rVV10 gives a two-dimensional crystal of WSeTe in P6₃mc (2-layer-thick film) (remark: doubtful) an EA of 4.67 eV.

r2SCAN+D3(BJ) gives a two-dimensional crystal of ordered Sn₀.₅Si₀.₅SSe in Pm (number of layers: 1) (remark: doubtful) an EA of 5.49 eV.

DFT-HSE06 predicts that a neutral S vacancy in a sheet of SnS2 (36-atom cell) has an EA of 4.83 eV.

PBE0@PBE gives a NaAlSSe(112̄0) slab in R3m (slab thickness = 9.0 Å) an EA of 2.19 eV.

DFT (LDA) gives an ordered PbS₀.₅Se₀.₅(110) slab in P4/mmm (slab thickness = 6.0 Å) an EA of 3.22 eV.

DFT-PBE predicts that a CuPt-ordered In₀.₅Ga₀.₅As(112̄0) slab (slab thickness = 6.3 Å) has an EA of 4.52 eV.

DFT-PBE predicts that the (11-20) surface of NaNCO in R3m (3.5 Å film) has an EA of 1.53 eV.

DFT-PBEsol gives an ilmenite cadmium metastannate(0001) slab (slab thickness = 5.0 Å) an EA of 4.16 eV.